First-principles data

We ran B2GP-PLYP-D3(BJ)//ωB97X-D3(BJ) on the formation of the SiI3⁺/I⁻ ion pair in electron collisions with free SiI4 molecules (remark: not checked against measurements) and found that its E_th (thermochemical, 0 K) is 7.05 eV.
We ran ωB97M-V//ωB97X-D3(BJ) on dissociative ionization of gaseous TiCl(NH2)3 by electron impact to give TiCl(NH2)2 + NH2⁺ + 2 e⁻ (remark: not checked against measurements) and found that its E_th (thermochemical, 0 K) is 14.53 eV.
We ran PBE0-D3(BJ)//ωB97X-D3(BJ) on the gas-phase dissociative electron attachment e⁻ + SnHI → SnH⁻ + I (remark: not checked against measurements) and found that its E_th (thermochemical, 0 K) is 1.54 eV.
We ran B2GP-PLYP-D3(BJ)//ωB97X-D3(BJ) on the gas-phase ion-pair formation e⁻ + LaH → La⁺ + H⁻ + e⁻ (remark: not checked against measurements; an atom's spin-orbit lowering may be too small) and found that its E_th (thermochemical, 0 K) is 7.68 eV.